First-principles data

C₆H₄Br₂O [P2₁/c] / r²SCAN+rVV10 / nearest neighbours (H–O): 0.99 Å / nearest neighbours (C–H): 1.08 Å / nearest neighbours (C–O): 1.37 Å / nearest neighbours (C–C): 1.39 Å / nearest neighbours (C–Br): 1.89 Å
Sr₃AtO₇ [Cm] / r2SCAN / nearest neighbours (At–O): 2.00 Å / nearest neighbours (Sr–O): 2.36 Å
La2CuCdAs2O2 [P-4m2] / r2SCAN / nearest neighbours (La–O): 2.38 Å / nearest neighbours (Cd–As): 2.63 Å / nearest neighbours (Cu–As): 2.63 Å
Sr₅Ag₄In [P4/mmm] / r2SCAN / nearest neighbours (Sr–Ag): 3.37 Å / nearest neighbours (Sr–In): 3.49 Å
CaFe₂Ga₃ [Cmcm] / r2SCAN / nearest neighbours (Fe–Ga): 2.46 Å / nearest neighbours (Ca–Ga): 3.11 Å
Sc₄Ni₂AlGe₄ [C2/m] / r2SCAN / nearest neighbours (Ni–Ge): 2.37 Å / nearest neighbours (Al–Ge): 2.66 Å / nearest neighbours (Sc–Ge): 2.71 Å / nearest neighbours (Sc–Ni): 2.79 Å
Ta6InSb [Pm-3] / r2SCAN / nearest neighbours (Ta–Ta): 2.63 Å / nearest neighbours (Ta–Sb): 2.95 Å / nearest neighbours (Ta–In): 2.96 Å
CaAgNiF₆ [C2/c] / r²SCAN+U / nearest neighbours (Ni–F): 1.95 Å / nearest neighbours (Ag–F): 2.14 Å / nearest neighbours (Ca–F): 2.20 Å
Ti₂Cu₄GaAl [P4/mmm] / r2SCAN / nearest neighbours (Cu–Al): 2.58 Å / nearest neighbours (Ti–Cu): 2.58 Å / nearest neighbours (Cu–Ga): 2.59 Å
Cs₂HgH₂Br₆ [C2/m] / r²SCAN+rVV10 / nearest neighbours (H–Br): 1.45 Å / nearest neighbours (Hg–Br): 2.71 Å / nearest neighbours (Cs–Br): 3.74 Å
C₁₀H₈Cl₂O₃ [Cc] / r²SCAN+rVV10 / nearest neighbours (H–O): 1.00 Å / nearest neighbours (C–H): 1.08 Å / nearest neighbours (C–O): 1.24 Å / nearest neighbours (C–C): 1.37 Å / nearest neighbours (C–Cl): 1.73 Å
ScIr₆Ga₅ [Cmmm] / r2SCAN / nearest neighbours (Ir–Ga): 2.58 Å / nearest neighbours (Sc–Ir): 2.69 Å
RbLiU₂S₅ [I4/mcm] / r2SCAN / nearest neighbours (Li–S): 2.40 Å / nearest neighbours (U–S): 2.70 Å / nearest neighbours (Rb–S): 3.48 Å
CaSnF6 [Fm-3m] / r2SCAN / nearest neighbours (Sn–F): 1.97 Å / nearest neighbours (Ca–F): 2.25 Å
Sr₄ScV₃O₁₂ [I4/mmm] / r²SCAN+U / nearest neighbours (V–O): 1.83 Å / nearest neighbours (Sc–O): 2.05 Å / nearest neighbours (Sr–O): 2.74 Å
Ni₄Pd₄Pt [I4/mmm] / r2SCAN / nearest neighbours (Ni–Pd): 2.61 Å / nearest neighbours (Pd–Pt): 2.63 Å
Zr₄CoNiP₂ [Pm] / r2SCAN / nearest neighbours (Ni–P): 2.30 Å / nearest neighbours (Co–P): 2.34 Å / nearest neighbours (Zr–Co): 2.62 Å / nearest neighbours (Zr–Ni): 2.68 Å
Cs2Li3AlO4 [Ibam] / r2SCAN / nearest neighbours (Al–O): 1.79 Å / nearest neighbours (Li–O): 1.97 Å / nearest neighbours (Cs–O): 3.19 Å
HfNbCAs [P63mc] / r2SCAN / nearest neighbours (Nb–C): 2.27 Å / nearest neighbours (Hf–C): 2.28 Å / nearest neighbours (Nb–As): 2.64 Å
In₃IBrCl [P2₁/m] / r²SCAN+rVV10 / nearest neighbours (In–Cl): 2.77 Å / nearest neighbours (In–Br): 3.01 Å / nearest neighbours (In–I): 3.43 Å
Y5ScSe6 [C2/m] / r2SCAN / nearest neighbours (Sc–Se): 2.78 Å / nearest neighbours (Y–Se): 2.86 Å
NpPuTe₆ [Amm2] / r²SCAN+rVV10 / nearest neighbours (Te–Te): 3.09 Å / nearest neighbours (Pu–Te): 3.20 Å / nearest neighbours (Np–Te): 3.21 Å
Sr3Rh2Sn7 [Cmmm] / r2SCAN / nearest neighbours (Rh–Sn): 2.60 Å / nearest neighbours (Sr–Sn): 3.36 Å
HfCo₅P₂ [Immm] / r2SCAN / nearest neighbours (Co–P): 2.12 Å / nearest neighbours (Hf–P): 2.75 Å
ordered FeTe₀.₇₅Se₀.₂₅ [Imm2] / r²SCAN+rVV10 / nearest neighbours (Fe–Se): 2.43 Å / nearest neighbours (Fe–Te): 2.61 Å
RhIn₅ [I4/mcm] / r2SCAN / nearest neighbours (Rh–In): 2.69 Å
RbLiBeCl₄ [P2₁/m] / r2SCAN / nearest neighbours (Be–Cl): 2.00 Å / nearest neighbours (Li–Cl): 2.35 Å / nearest neighbours (Rb–Cl): 3.29 Å
YPdPt₄ [F4̄3m] / r2SCAN / nearest neighbours (Pt–Pt): 2.64 Å / nearest neighbours (Pd–Pt): 3.10 Å / nearest neighbours (Y–Pt): 3.10 Å
(NH₄)₂PO₃F [Pna2₁] / r²SCAN+rVV10 / nearest neighbours (N–H): 1.02 Å / nearest neighbours (P–O): 1.50 Å / nearest neighbours (P–F): 1.61 Å
KTeI3 [P1] / r²SCAN+rVV10 / nearest neighbours (Te–I): 2.85 Å / nearest neighbours (K–I): 3.48 Å
Cs₂Sb₃O(PO₄)₃ [P1̄] / r2SCAN / nearest neighbours (P–O): 1.50 Å / nearest neighbours (Sb–O): 1.96 Å / nearest neighbours (Cs–O): 3.01 Å
MnCo₅Al₆ [Cmmm] / r2SCAN / nearest neighbours (Co–Al): 2.42 Å / nearest neighbours (Mn–Al): 2.54 Å